Computed values

1. MgO(100) surface without adsorbates, one impact of a neutral 15 eV Ar atom, incident along the normal, aimed at a point 0.1 Å from the middle of the widest gap between the top atoms, on a line that passes 1.40 Å from O at the top and 1.45 Å from Mg at the top, slab at 0 K, depths below the host's highest atom, negative above it: r2SCAN molecular dynamics (remark: the total energy wasn't well conserved; one trajectory, not a mean) gain in potential energy (at 1.3 fs) -0.05 eV, gain in potential energy (at 8.9 fs) -0.04 eV, gain in potential energy (at 16.6 fs) 0.21 eV, gain in potential energy (at 24.4 fs) 1.81 eV, gain in potential energy (at 33.3 fs) 7.05 eV, gain in potential energy (at 35.6 fs) 8.15 eV
2. clean Si(100)-p(2×2) asymmetric-dimer surface after addition of 13.5 F/nm², one impact of a neutral 25 eV H atom, incident at 90° to the surface plane, undeflected path 0.72 Å from F and 1.81 Å from Si, respectively 1.0 Å above and 0.2 Å below the highest host atom, depth positive below that atom, target temperature 0 K: r2SCAN molecular dynamics (remark: one trajectory, not a mean) gain in potential energy (at 0.1 fs) -0.01 eV, gain in potential energy (at 1 fs) 0.03 eV, gain in potential energy (at 2 fs) 0.34 eV, gain in potential energy (at 2.9 fs) 1.30 eV, gain in potential energy (at 3.8 fs) 2.71 eV, gain in potential energy (at 4.8 fs) 1.38 eV
3. clean Si0.5Ge0.5(100) p(2x2) slab with tilted dimers, one impact of a neutral 50 eV Ar atom, incident along the normal, aimed at a point 0.1 Å from the highest atom, which is Ge, on a line that passes 0.09 Å from Ge at the top and 1.84 Å from Ge 1.7 Å below the top, slab at 0 K, depths below the host's highest atom, negative above it: r2SCAN molecular dynamics (remark: one trajectory, not a mean) gain in potential energy (at 33.7 fs) 2.77 eV, gain in potential energy (at 47.3 fs) 6.63 eV, gain in potential energy (at 89 fs) 12.39 eV, gain in potential energy (at 466.4 fs) 12.93 eV
4. bare (111) face of Cu, one impact of a neutral 5 eV Cl atom, θ = 0° from the surface normal, impact parameters b1 = 0.71 Å and b2 = 1.90 Å (both top-layer Cu), T_slab = 0 K, depth = 0 at the topmost host atom, negative above: r2SCAN molecular dynamics (remark: the total energy wasn't well conserved; one trajectory, not a mean) gain in potential energy (at 1.3 fs) -1.74 eV, gain in potential energy (at 11.4 fs) -2.71 eV, gain in potential energy (at 21 fs) -3.16 eV, gain in potential energy (at 31.9 fs) 1.47 eV, gain in potential energy (at 34.1 fs) 1.04 eV, gain in potential energy (at 53.8 fs) -0.73 eV
5. pristine Ge(100) in the p(2×2) buckled-dimer reconstruction after an uptake of 0.8 HCl nm⁻², recoil ejection of GeCl from the surface, 6.716 eV center-of-mass recoil of GeCl along the outward normal, with its Ge atom 2.04 Å below the highest atom and 3 Ge-Ge bonds to the substrate, cell area 1.28 nm², T = 0 K, one trajectory: r2SCAN molecular dynamics gain in potential energy (at 16.19 fs) 0.78 eV, gain in potential energy (at 31.59 fs) 2.06 eV, gain in potential energy (at 51.39 fs) 3.11 eV, gain in potential energy (at 73.39 fs) 3.67 eV, gain in potential energy (at 99.79 fs) 3.98 eV, gain in potential energy (at 128.39 fs) 4.43 eV
6. Cl-substituted a-HfO2 that started with 6.7 OH per nm², with 5.0 Cl per nm² replacing OH, recoil ejection of Cl from the surface, Cl sitting 2.01 Å below the top atom, 3-fold coordinated to substrate Hf, one run after a 7.69 eV kick straight out along the normal, lateral cell area 1.19 nm², 0 K: r2SCAN molecular dynamics (remark: the fragment may still share charge with the slab where its flight was stopped; a learned potential made the glass) gain in potential energy (at 75.82 fs) 4.99 eV, gain in potential energy (at 90.82 fs) 5.23 eV, gain in potential energy (at 105.82 fs) 5.37 eV
7. initially clean Mo(100) with 1.3 S atoms added per nm², recoil ejection of Mo from the surface, Mo kicked along the outward surface normal with 7.485 eV, bonded by 9 Mo-Mo and 1 Mo-S bonds, 1.42 Å beneath the topmost atom, 0.79 nm² supercell, T = 0 K, single trajectory: r2SCAN molecular dynamics gain in potential energy (at 14.84 fs) 1.25 eV, gain in potential energy (at 28.18 fs) 2.32 eV, gain in potential energy (at 46.5 fs) 3.41 eV, gain in potential energy (at 67.99 fs) 4.63 eV, gain in potential energy (at 93.04 fs) 5.48 eV, gain in potential energy (at 122.77 fs) 5.85 eV